Simulation summary

compound & space group & theory & shortest distance from Ga to its first shell of neighbours [Å] & longest distance from Ga to its first shell of neighbours [Å] \\
\hline
In5AlGa2PAs7 & Pm, no. 6 & HSE06 & 2.438 & 2.516 \\